DFT results

amorphous AlHfO (atomic ratio Al:Hf:O = 25:12.5:62.5), Co substitutional on Al (Co$_{\mathrm{Al}}$), site-to-site average | DFT-HSE06 (remark: this method failed its lab check; a learned potential made the glass) | (+1/0) level relative to the valence band maximum: 0.59 eV | (+1/0) level's depth below the conduction band minimum: 5.14 eV | (0/-1) level relative to the valence band maximum: 2.38 eV | (0/-1) level's depth below the conduction band minimum: 3.35 eV | (-1/-2) level relative to the valence band maximum: 5.34 eV | (-1/-2) level's depth below the conduction band minimum: 0.39 eV